First-principles data

When an adatom of Mn on free-standing monolayer 2H-WSe2 is calculated with rev-vdW-DF2 (remark: such values missed their lab check), the (+1/0) level relative to the valence band maximum is 0.78 eV, the (+1/0) level's depth below the conduction band minimum is 0.82 eV and the ε(+1/0) − E_vac is -4.53 eV. We ran optB88-vdW on rev-vdW-DF2 geometries on an ordered monolayer of the carboxylic acid C13H23F3O2 (R-COOH → RCOO* + ½ H2, R = 12,12,12-trifluorododecyl) on bare W(110) substrate (4.04 molecules per nm², 2 per cell) (remark: this kind of calculation missed its lab check; such changes were mostly too negative; noisy by about 0.05 eV; a carboxylate has bent over, and binds through its carbon too) and found that its change in work function after coating (Δφ) is -0.44 eV. We ran r²SCAN molecular dynamics on the N knock-on in gallium nitride GaN (P63mc, No. 186) (wurtzite structure, bonded to 4 Ga, 192-atom cell at 0 K, kicked along [-0.79 -0.21 1 -0.34], 40° from pointing at a bonded neighbour, on a line that passes 1.2 Å from the Ga atom 1.5 Å ahead, one trajectory after a recoil of 42.8 eV) and found that its distance between the recoiling atom and its original site 293.73 fs into the recoil is 3.23 angstrom and its distance between the recoiling atom and its original site 440.4 fs into the recoil is 2.93 angstrom. When gaseous Fe(CO)(NO) (name: carbonyl(nitrosyl)iron) is calculated with binary-encounter-Bethe (BEB) theory on G0W0 levels//ωB97X-D3(BJ) (remark: not checked against measurements; spin-contaminated), the total ionization cross section at an incident electron energy of 50 eV is 9.35 Å², the total ionization cross section at an incident electron energy of 70 eV is 10.4 Å², the total ionization cross section at an incident electron energy of 100 eV is 10.7 Å², the total ionization cross section at an incident electron energy of 200 eV is 9.49 Å², the total ionization cross section at an incident electron energy of 500 eV is 6.17 Å² and the total ionization cross section at an incident electron energy of 1000 eV is 3.92 Å². We ran ωB97M-V//ωB97X-D3(BJ) on gaseous Hf(NMe2)3(O2CH) (name: tris(dimethylamido)(formato)hafnium) (remark: the ion is at best metastable) and found that its C 2p weight in the excess-electron MO of the relaxed anion is 51 %, its O 2p weight in the excess-electron MO of the relaxed anion is 28 %, its C 2s weight in the excess-electron MO of the relaxed anion is 6 %, its Hf 5d weight in the excess-electron MO of the relaxed anion is 5 %, its added-electron orbital character not attributable to occupied free-atom shells (geometry-optimized anion) is 5 % and its r_rms of the extra electron's orbital in the relaxed anion is 1.6 angstrom. When MgZnO2 (Pmc2₁) with 12.5% W substitution for Zn (2.6×10²¹ cm⁻³) (ordered alloy, periodic array of neutral dopants, at the undoped r2SCAN lattice, second-lowest competing form, site symmetry 1) is calculated with r²SCAN (remark: not checked against measurements), the energy relative to the preferred form with site symmetry m is 0.34 eV, the average distance from W to its nearest neighbors is 2.014 angstrom, the distance from W to its closest neighboring atom is 1.815 angstrom, the max. W NN distance is 2.133 angstrom, the displacement Δr of W relative to the host lattice site is 0.43 angstrom and the net magnetic moment per dopant is 2 μB. When the reaction O-H* + Ti(NEtMe)4 → O-Ti(NEtMe)3* + HNEtMe (first ligand exchange) on α-cristobalite SiO2(101) surface with 4.9 single silanol groups/nm² (1.63 nm² cell) is calculated with HSE06-D3(BJ)//r²SCAN+rVV10 (remark: the saddle covers only a later part of the step), the calculated HOMO–LUMO gap of the thin slab at the TS (including surface states) is 4.43 eV. When the removal of one surface atom as WO2Br2(g) on Br-substituted m-WO3(001), initially bare, with 2.8 O per nm² removed and 2 Br added for each (1.08 nm² cell) is calculated with r²SCAN+rVV10 (remark: not checked against measurements; an upper bound), the lowest removal energy found among the sites, with any ligands supplied by the surface is 3.70 eV. We ran r²SCAN on the titanium-gallium pair (Ti_In–Ga_In) in c-In2O3 (charge +1, on the In site with 6 O at 2.13 to 2.23 Å) and found that its Bader charge of one O atom 3.6 Å from the defect center is -1.27 e, its Bader charge of one In atom 3.8 Å from the defect center is 1.93 e, its Bader charge of one O atom 3.8 Å from the defect center is -1.28 e, its Bader charge of one O atom 3.9 Å from the defect center is -1.29 e, its Bader charge of one O atom 4.0 Å from the defect center is -1.29 e and its Bader charge of one In atom 4.6 Å from the defect center is 1.94 e. We ran rev-vdW-DF2 on the band of the antisymmetric deformation of CH3 bonded to N (the higher in wavenumber of 2 such; 2 modes per cell) at the reacting site before the step NMe2* → MeN=CH2* + H* (earlier: NMe2 is adsorbed alone) on adsorbate-free Mo(110) (1.1 nm² cell) (remark: not checked against measurements) and found that its out-of-plane IR intensity per cell is 7.0 km/mol. When an In atom (bonded to 6 O; 3.61 Å from the defect) at interstitial H (charge -1; as H on metal; nearest metals Ga at 1.7 Å, Zn at 1.9 Å, Zn at 2.6 Å, Ga at 3.1 Å and Ga at 3.3 Å) in amorphous In-Ga-Zn oxide (In:Ga:Zn = 1:4:1) is calculated with r²SCAN (remark: such values missed their lab check, which had only other elements; a learned potential made the glass; usually not the lowest form at this charge), the ¹¹⁵In NQCC (C_Q) is -224 MHz and the asymmetry ηQ of the quadrupole coupling tensor is 0.57. We ran r²SCAN on N diffusion along the coincident-site Ru(0001)/TiN(111) heterointerface (Ti-terminated TiN) (matched at 16:13 surface cells, rotated by 13.9°, TiN strained by 0.3% and 0.3%) (remark: this method missed its lab check; an idealized interface) and found that its ΔE for moving the solute from its most stable bulk Ru site to the segregation site (negative = downhill) is -3.03 eV. We ran ωB97M-V//ωB97X-D3(BJ) on the gas-phase abstraction by NH2 from Ni(tmeda)Cl2, giving Ni(CH3N(CH3)CH2CHN(CH3)CH3)Cl2 and NH3 (tmeda: tetramethylethylenediamine) (remark: spin-contaminated) and found that its Eckart tunneling correction factor for the highest transition state at 100 °C is 2.2, its Eckart tunneling correction factor for the highest transition state at 200 °C is 1.6, its Eckart tunneling correction factor for the highest transition state at 300 °C is 1.4 and its Eckart tunneling correction factor for the highest transition state at 400 °C is 1.3. We ran HSE06 on r²SCAN geometries on a metal with a share of the trapped electrons at interstitial H (charge -1; with two electrons trapped on metals) in amorphous indium gallium oxide with an atomic In:Ga ratio of 1:5 (remark: such values missed their lab check; a learned potential made the glass; some sites may ionize in a larger cell; some sites aren't minima in HSE06; most sites include a lasting rearrangement of the glass; most sites are probably less stable than at charge +1) and found that its ⁷¹Ga nuclear quadrupole coupling constant C_Q (mean absolute value, 35 sites with Ga in that position) is 24.9 MHz, its min abs(C_Q) of ⁷¹Ga for 35 sites with Ga as that atom is 13.1 MHz, its greatest absolute value of e²qQ/h (C_Q) for ⁷¹Ga among 35 such sites occupied by gallium is 40.3 MHz, its site-to-site variation (1σ) in the magnitude of the ⁷¹Ga nuclear quadrupole coupling constant C_Q among 35 gallium sites is 6.5 MHz, its mean ⁷¹Ga NQCC magnitude C_Q, averaged over the 32 sites bonded to 3 O is 25.0 MHz and its mean ⁷¹Ga NQCC magnitude C_Q, averaged over the 3 sites bonded to 4 O is 23.7 MHz. We ran r²SCAN on a freestanding (001) thin film (t = 5.38 nm) of intermetallic Al3Zr (I4/mmm, No. 139) (D023 structure, 37 atomic layers, both faces Al-terminated and cut 2.14 Å above the next Al/Zr layer, 300 K, current along [010], by projection on atomic spheres) and found that its relative surface-state contribution to the ballistic conductance (states with over 75% weight within 5 Å of the surface) is 7 %. We ran HSE06 on r²SCAN geometries on a Ga atom (bonded to 4 O; 4.00 Å from the defect) at an O vacancy (charge 0; the missing O was bonded to 2 Ga and 1 Zn; nearest metals Ga at 1.3 Å, Zn at 1.8 Å, Ga at 2.4 Å, Ga at 2.9 Å and Zn at 3.5 Å) in amorphous Ga-Zn oxide (Ga:Zn = 5:1) (remark: such values missed their lab check; a learned potential made the glass) and found that its ⁷¹Ga quadrupole coupling constant (C_Q) is 23.8 MHz. We ran HSE06 on a substitutional sulfur impurity at the oxygen site in monoclinic ZrO2 (charge -1, spin 1/2, on the O site with 3 Zr at a mean 2.09 Å, about C1 symmetry, nucleus: Zr with 6 O at 2.15 to 2.29 Å and 1 S at 2.42 Å, with the most spin) (remark: hardly checked against measurements for such a metal; much of the isotropic part may be the PAW potential's error; the isotropic part is numerically unsure by about 3 MHz; the orbital term is left out, and may be large; the isotropic part lacks core polarization) and found that its ⁹¹Zr principal hyperfine coupling constant of smallest magnitude is 39.0 MHz, its zirconium-91 principal hyperfine coupling (intermediate in magnitude) is 57.6 MHz and its ⁹¹Zr principal hyperfine coupling constant of largest magnitude is 77.4 MHz. We ran transition-state theory on RPBE//r²SCAN+rVV10 on the etch step (*N)2(*NH)SiH + HF(g) → (*N)2SiHF···*NH2 (HF adding across the Si-N back bond (to *NH)) on Si-H/NH-terminated β-Si3N4(0001) at 6.0 and 6.0 nm⁻² respectively (1.50 nm² cell) (remark: r2SCAN+rVV10 missed its lab check on barriers) and found that its log10 of the reaction rate per free site in s⁻¹ from the gas phase at 1 Torr and 25 °C is -16.2, its log10 of the reaction rate per free site in s⁻¹ from the gas phase at 1 Torr and 250 °C is -8.3 and its log10 of the reaction rate per free site in s⁻¹ from the gas phase at 1 Torr and 600 °C is -4.0. When the surface reaction Ir(MeNC(Me)NMe)(CO)2(a) → Ir(CH3NC(CH3)NCH2)(CO)2(a) + H(a) on Ir(111) with a preadsorbed Al density of 11.2 nm⁻² (1.61 nm² cell, Me-amd: N,N'-dimethylacetamidinate) is calculated with rev-vdW-DF2 (remark: this method missed its lab check on clean surfaces' barriers; the barrier may be far too high, as the path may not begin at the reactant's lowest pose; the search may have missed a lower arrangement of the layer; only an estimate, as no saddle converged), the saddle-point energy with respect to the gaseous reactant is -2.63 eV. We ran PBEsol ΔSCF on r²SCAN+rVV10 geometries on a C atom (in a molecule with no bond to the surface; bonded to 3 H and N; one of 4 alike) of intact adsorbed SiMe2(NMe2)2 on ruthenium (0001) bearing a complete H adlayer in the fcc positions (coverage 0.99 per nm²) (remark: its lab check passed, but had no case like this; at best metastable, as a reacted form is lower) and found that its C 1s binding energy (referenced to the Fermi level, calibrated to one measured line) is 285.23 eV. When hydrogen interstitial close to the amorphous Y2O3/amorphous SiO2 interface (5.6 Å into the amorphous Y2O3 from interface 2, bonded to 1 O + 1 Y at charge +1, bonded to 4 Y at charge -2) is calculated with HISS (remark: one site in one model; its depth differs with its charge; the same calculation in HSE06 missed its lab check), the (+1/-1) charge transition level above the a-Y2O3 VBM is 3.35 eV. When V_O + H near the interface of a-Al2O3 on a-SiO2 (2.1 Å into the amorphous Al2O3 from interface 1) is calculated with r²SCAN (remark: one site in one model; a metastable level in HSE06; the passivant doesn't stay bonded at the defect; an unsure charge correction; its depth differs with its charge; the same calculation in HSE06 missed its lab check), the (+3/+2) charge transition level above the a-Al2O3 VBM is 2.66 eV. When the oxygen-magnesium pair (O_C–Mg_C) in cubic diamond (C) (charge -1, spin 1/2, about Cs symmetry, nucleus: Mg with 1 O at 1.75 Å and 10 C at 1.84 to 2.56 Å, part of the defect, 2.55 Å from the atom with the most spin) is calculated with DD-PBE0 on HSE06 geometries (remark: the isotropic part lacks core polarization), the ²⁵Mg Fermi contact term a_iso is 1.36 MHz and the b(²⁵Mg) = (A∥ − a)/2 is -0.38 MHz. When an In atom (bonded to 6 O; to 5 O without the defect; 3.98 Å from the defect) at an O vacancy (charge +2; the missing O was bonded to 1 In and 2 Ga; nearest metals In at 2.1 Å, Ga at 2.2 Å, Ga at 2.4 Å, Ga at 3.0 Å and Ga at 3.7 Å) in amorphous indium gallium oxide with an atomic In:Ga ratio of 1:2 is calculated with r²SCAN (remark: not checked against measurements; a learned potential made the glass; includes a lasting rearrangement of the glass; without the cell's charged background, about 0.2 eV higher per unit of positive charge; with the core hole its sign may differ), the In 1s XPS binding energy shift (initial-state approximation) referenced to the mean of all In sites in the defect-free film is 0.19 eV and the change in the atom's initial-state In 1s binding energy on introducing the defect is -0.37 eV.